Calculated properties

| Formula | Symmetry | Case | Functional | Remark | Result |
|---|---|---|---|---|---|
| YAl3 | P6_3/mmc | Y on the Al site (Y_Al) | r2SCAN + dilute-defect thermodynamics | not checked against measurements | apparent activation energy of defect formation at 300 °C in the perfectly stoichiometric compound 2.98 eV; apparent defect formation energy at 300 °C, 0.2 at.% excess Al 4.61 eV; apparent defect formation energy at 300 °C, 0.2 at.% excess Y 0.00 eV |
| the reaction CoCl2* + Si* → CoCl* + SiCl* on Co(0001) | - | - | r2SCAN+rVV10//rev-vdW-DF2 | this method puts whole depositions too far uphill | energy of reaction with all species adsorbed separately 0.01 eV |
| gaseous IrF2(OH)⁺ | - | doublet, cation of: difluoro(hydroxo)iridium | ωB97X-D3(BJ) | - | charge on the Ir atom from Hirshfeld population analysis (HPA) 0.87 e; q_Hirshfeld per F atom -0.02 e; charge on the hydroxy group from Hirshfeld population analysis 0.17 e; Hirshfeld spin population on the Ir atom 0.79; Hirshfeld Nα − Nβ for each F atom 0.12; sum of Hirshfeld spin populations on O and H of the hydroxo ligand -0.03 |
| amorphous Al2O3 slab carrying 7.2 F atoms per nm² of surface | - | etch step *AlF2 + *O + HF(g) + H2O(g) → *AlF2-F + *O-H + H2O(g) (HF splitting its H-F bond over AlF2 and O, with H2O as the proton's relay), initial bonded neighbors of the site's Al atom: F 1.65 Å, F 1.72 Å, O 1.79 Å, O 1.82 Å, 1.11 nm² slab cell | rev-vdW-DF2//r2SCAN+rVV10 | not checked against measurements; a better way to the gas may need less; one patch of a glass that a learned potential made; one site of one small amorphous model; other bonds change too; the surface is metastable, as it has a lower form | desorption energy E_des of the volatile product 0.97 eV |
| Ga2O3 with an amorphous structure | - | Ga atom (bonded to 4 O; 3.56 Å from the defect) at interstitial H (charge +1; as a hydroxyl; nearest metals Ga at 2.5 Å, Ga at 2.7 Å, Ga at 2.8 Å, Ga at 2.8 Å and Ga at 2.8 Å) | LAK on r2SCAN geometries | such values missed their lab check; a learned potential made the glass | ⁷¹Ga quadrupole coupling C_Q (eQV_zz/h) -11.5 MHz |
| NH3 adsorbed on the bare a-InGaZnO4 surface (a = amorphous) | - | adsorbed without dissociation, 0.86/nm² | ωB97M-V//r2SCAN+rVV10 | not checked against measurements; one small patch, and a learned potential made the glass | adsorption energy, defined as E(adsorbate/surface) − E(surface) − E(free adsorbate) -1.60 eV |
| interstitial hydrogen close to the interface between pseudomorphic Al0.25Ga0.75N and GaN(0001) | - | 5.2 Å into the Al0.25Ga0.75N from interface 2, the N face, (000-1), of GaN against Al0.25Ga0.75N, bonded to 1 Ga + 1 N at charge +1, bonded to 3 Ga at charge -1 | HSE | one site in one model | total spin magnetisation in charge state -1 0.00 μB; shortest bond distance from the H atom, to a neighbouring Ga, charge state -1 1.83 Å; IAO charge of the H atom, charge state -1 -0.25 e |
| the aqueous equilibrium [Co(H2O)6]²⁺ + H2PO4⁻ ⇌ [Co(H2PO4)(H2O)5]⁺ + H2O | - | ligand, in any protonation state: phosphate | LC-ωPBE-D3(BJ)/SMD//B3LYP-D4 with no outer waters | the same calculation in ωB97M-V/SMD missed its lab check; the method's mean absolute error on like measurements is 8.8 log units | lg K for complex formation at 25 °C 5.0 |
| alpha-Ti | P63/mmc | Zr migration by the vacancy mechanism, path: the lowest for long-range travel, on Ti's site, paired with a vacancy of Ti | GGA-PBEsol | - | diffusion energy barrier 0.62 eV |
| the reaction Ru(EtCp)* + H* → Ru* + EtCpH* on Ru(10-11) | - | EtCpH: 1-ethylcyclopentadiene | rev-vdW-DF2 | this method puts whole depositions too far uphill | energy of reaction with all species adsorbed separately 0.53 eV |
| AlN | - | Al on the N site (Al_N), charge +1, spin 3/2, about C3v symmetry, nucleus: Al with 4 N at 1.88 to 2.12 Å and 4 Al at 2.39 to 2.61 Å, 2.39 Å from the atom with the most spin | r2SCAN on HSE06 geometries | the isotropic part lacks core polarization | a_iso(²⁷Al) 8.55 MHz; axial part b of the aluminum-27 hyperfine interaction (A∥ = A_iso + 2b) 5.97 MHz |
| Si DB with Si_2O backbonding near the Al2O3/Si(001) interface | - | 0.6 Å into the Si from interface 2, the lower (001) face of Si against Al2O3, total charge 0, reaction: Si• + H2 → Si-H + H | r²SCAN | one path at one site in one model; the released atom ends up bonded, not free; the same calculation in HSE06 missed its lab check | EIS − E(DB⁰) − E(H2, gas) 0.08 eV; energy of the transition state with respect to the neutral dangling bond plus free H2 0.97 eV; reaction energy from isolated reactants to isolated products 1.16 eV |
| OSG (SiCOH) with one methyl group per three Si atoms (modeled as Si30C10O55H30) | - | reaction Si-CH3 + HF → Si-F + CH4 of one molecule with one Si-CH3 bond, at one 1.83 Å Si–C linkage selected for a low-energy final state, target Si bonded to 3 O and 1 C, leaving C to 3 H and 1 Si, with Si–C–X angles of 110°, 111° and 112° | rev-vdW-DF2 on r2SCAN+rVV10 geometries | the same calculation in r2SCAN+rVV10 missed its lab check on reaction energies; the glass is a bond-switching model | ΔE_rxn (vs. free molecule + empty glass, by-product removed to the gas phase, negative = favourable) -1.50 eV |
| gas-phase ion-pair formation e⁻ + As(NMe2) → As⁻ + NMe2⁺ + e⁻ | - | - | ωB97M-V//ωB97X-D3(BJ) | not checked against measurements; a ground state's spin is unsure; the ion is taken intact, though it has a lower isomer | thermodynamic energy threshold E_thr at 0 K 10.22 eV |
| gas-phase reaction InMe2(OiPr) → InMe(OiPr) + Me | - | - | PBE0-D3(BJ) | not checked against measurements | bond dissociation energy at 298 K (as an enthalpy) 248.6 kJ mol⁻¹; reaction entropy at 298 K and 1 bar 144 J/(mol K) |
| gaseous SiOBr | - | name: bromooxosilicon | binary-encounter-Bethe (BEB) theory on Hartree-Fock orbitals with an ωB97M-V threshold | not checked against measurements | total ionization cross section at an incident electron energy of 70 eV 7.72 Å²; total ionization cross section at an incident electron energy of 100 eV 7.48 Å²; total ionization cross section at an incident electron energy of 200 eV 5.89 Å²; total ionization cross section at an incident electron energy of 500 eV 3.43 Å²; total ionization cross section at an incident electron energy of 1000 eV 2.07 Å² |
| gaseous Mo(O)Me | - | name: methyloxomolybdenum | ωB97X-D3(BJ) | - | zero-point energy EZP 1.005 eV; lowest normal-mode frequency (harmonic) 107 1/cm; highest harmonic vibrational frequency 3148 1/cm |
| α-cristobalite SiO2(101) with 4.9 Q³ silanols/nm² | - | N atom (in C6H19GaHfN3O2; bonded to 2 C and Hf; one of 3 alike) of the adsorbed product of the step Ga-O-H* + Hf(NMe2)4 → Ga-O-Hf(NMe2)3* + HNMe2 (earlier: GaMe3 binds at O-H and loses Me as CH4, then H2O replaces the grafted group's Me with OH, releasing CH4 (twice)), adsorbed at an areal density of 0.61/nm² | PBEsol ΔSCF on r2SCAN+rVV10 geometries | not checked against measurements; the product may have lower forms | N 1s core-electron binding energy shift (ΔCEBE) relative to N coordinated by 2 C and one Hf in the free TDMAH molecule 0.32 eV |
| isolated Zr⁰–Ag⁰ atom pair | - | lowest-lying state found, measured from the free-atom dissociation limit | scalar-relativistic PBE0 | not checked against measurements | two-body interaction energy at 2.2 Å separation -0.299 eV; two-body interaction energy at 2.4 Å separation -1.195 eV |
| ZnO | - | substitutional P impurity at the Zn site (P_Zn), direction-averaged, q = +3, n_def = 1e20 cm⁻³, carrier-phonon scattering not included | HSE06 (partly with r2SCAN force constants) + T-matrix and Boltzmann transport | the same calculation in r2SCAN missed its lab check on dopants that give free carriers | lattice thermal conductivity at room temperature with defect scattering from the mass difference only 50.7 W m-1 K-1 |
| VSi2 | P6_222 | substitutional Cu impurity at the vanadium site (Cu_V) | r²SCAN | not checked against measurements | relative formation energy of Cu (most stable site = 0) under extreme V-rich conditions, at which a native defect forms at no energy cost 2.79 eV; relative formation energy of Cu (most stable site = 0) under extreme Si-rich conditions, at which a native defect forms at no energy cost 0.00 eV; E_f − E_f,min for Cu sites at mid-range chemical potentials 0.16 eV |
| tetragonal TiSrO3 | I4/mcm | vacancy on the Sr sublattice (V_Sr), charge -1, spin 1/2, about C1 symmetry, nucleus: O with 2 Ti at 1.88 to 2.07 Å and 2 Sr at 2.65 to 2.71 Å, 2.74 Å from the atom with the most spin, mean of 2 alike | PBEsol on HSE06 geometries | this charge is never the stable one; some of the distortion may be the host's own | ¹⁷O A_iso -1.99 MHz; b(¹⁷O) in A∥ = a + 2b -5.80 MHz; Voronoi spin population of the atom 0.037 electrons |
| diffusion of the interstitial H in bulk diamond-cubic Si | - | Q = -1 | r²SCAN | not checked against measurements; no finite-size charge correction | energy barrier for migration 0.42 eV |
| monoclinic P21/c ZrO2 with 9.38% cation-site Sr doping and 4.69% of O sites vacant for charge compensation | - | fully relaxed Zr29Sr3O61 supercell, one special quasi-random structure | HSE06 on r2SCAN+rVV10 geometries | not checked against measurements | E_HOMO − E_HOMO(polar Pca2_1 phase), anion-aligned -0.07 eV; conduction band minimum relative to that of the polar Pca21 phase (aligned at the anions) -0.10 eV |
| sublimation 1/2 In2(C5H9O2)2(Et)4(s) → InC9H19O2(g) (C5H9O2 has SMILES [O-]CC1CCCO1) | - | molecular crystal, SG P21/c, 4 f.u./primitive cell, hypothetical packing modeled on the Al analog | rev-vdW-DF2 | this method missed its lab check on differences between like compounds; this functional's sublimation energies depend on the pseudopotentials | static-lattice sublimation energy 142.7 kJ mol⁻¹; estimated sublimation enthalpy ΔH_sub at 298 K (static ΔE_sub − 2RT) 137.7 kJ mol⁻¹ |
| lanthanum-doped wurtzite AlN (16.7% of cation sites) | - | (0001)-oriented film at -3% biaxial strain, single Al40La8N48 special quasirandom structure, lowest unconstrained polarization-switching path found for 48 formula units | r2SCAN+rVV10 | not checked against measurements | barrier height for polarization switching 52.5 meV per formula unit |
| gaseous PbO | - | name: lead monoxide | ωB97X-D3(BJ) | - | charge on the Pb atom from Hirshfeld population analysis (HPA) 0.52 e; charge on the O atom from Hirshfeld population analysis (HPA) -0.52 e |
| first transition state in the aqueous cleavage of the Ti-N bond of Ti(OH)3-NHTi(OH)3 (a cluster model of the oxidised surface of a nitride of Ti) by NH3 | - | 3 further explicit waters, etchant at 1 mol/L, a path on which the metal first binds the new group; at this point: Ti-N forms | ωB97M-V/SMD//B3LYP-D4 | - | Wiberg index of the scissile Ti–N bond to the leaving group 0.58; IAO charge on the central Ti atom 1.49 e; IAO atomic charge on the departing N atom -0.96 e; Wiberg bond index (WBI) for the incipient Ti–N bond 0.06 |
| SiOCH3 adsorbed on Si-terminated HfSi(210) (axes b < c < a) | - | - | r2SCAN+rVV10//rev-vdW-DF2 | the same calculation in rev-vdW-DF2 missed its lab check | formation energy relative to CH4(g), H2O(g), SiH4(g) and H2(g) 0.02 eV |
| Si at the W(001)/TiN(001) coincidence interface | - | 1 solute per 0.80 nm², 8:9 surface unit cell match, twist angle 45°, TiN strain -0.2% and -0.2% | GGA-PBEsol | the same calculation in r2SCAN missed its lab check; an idealized interface, with no sites tried inside the TiN | Δ(2γ_int) per solute atom in the Rice-Wang model, solute on the W fracture surface (negative = embrittling) -0.83 eV |
| polar orthorhombic Hf0.5Zr0.5O2 (space group 29) with cation-site Er at 6.25% and compensating O vacancies on 1.56% of the O sublattice | - | (001) film, +2% biaxial strain, Hf15Zr15Er2O63 SQS cell, single domain, axis 1 = long axis, axis 3 ∥ P (fluorite reference) | GGA-PBEsol | not checked against measurements | stiffness matrix element C11 255 GPa; stiffness matrix element C22 345 GPa; stiffness matrix element C33 334 GPa; stiffness matrix element C23 107 GPa; stiffness matrix element C13 79 GPa; stiffness matrix element C12 83 GPa |
| 4H-SiC (P63mc) with a substitutional As concentration of 1.3×10²¹/cm³ (2.78% of Si lattice sites) | - | periodic supercell, dopant charge state q = 0, k site next to 4 C, undoped r2SCAN cell parameters, site point group 3m, SOC not included | LAK on r2SCAN geometries | not checked against measurements; another form is close in energy, and other methods may prefer it | number of conduction-band electrons per donor 1 |